monoclinic ordered Hf0.5Zr0.5Se2 (C2/m), under biaxial strain of +1.5% in the (100) plane by rev-vdW-DF2 → strain energy 4.699 meV per atom, average in-plane stress (σ_xx + σ_yy)/2 (tensile > 0) 1.924 GPa
monoclinic CoPtPd2Si4 (Pm), +0.75% strain applied along the [001] axis by DFT-PBE → lattice parameter a 5.510 angstrom, b lattice parameter 3.432 angstrom, cell length c 6.053 angstrom, D_calc 8.402 g/cm3, ⟨d_NN⟩ 2.379 angstrom, distance from palladium to the closest atom in its first coordination shell 2.420 angstrom